DFT results

## a-InGaZnO₄ obtained at a quenching rate of 270 K ps⁻¹, O atom (bonded to 1 In and 3 Zn; 2.71 Å from the defect) at an O vacancy (charge 0; the missing O was bonded to 1 In, 1 Ga and 2 Zn; nearest metals Ga at 1.5 Å, In at 1.9 Å, Zn at 2.2 Å, Zn at 2.5 Å and In at 3.5 Å)
LAK on r²SCAN geometries results
remark: such values missed their lab check; a learned potential made the glass
¹⁷O quadrupole coupling C_Q (eQV_zz/h): 1.78 MHz

## silanol-terminated SiO₂ (α-cristobalite, (101) face) with 4.9 single ≡Si–OH sites per nm², Ga atom (in C6H19GaN3; bonded to 3 N, and to O of the surface) of reacted Ga(NMe2)3 (turned into C6H19GaN3 (with H from the slab, on O)), adsorbed at a surface density of 0.61 × 10¹⁴ per cm²
PBEsol ΔSCF on r²SCAN+rVV10 geometries results
remark: its lab check passed, but had no case like this; its calibration, in a metal, may not carry over; other products may be lower
Ga 2p3/2 BE (vs. E_vac of the adsorbate-free surface, one-point calibration to experiment): 1122.99 eV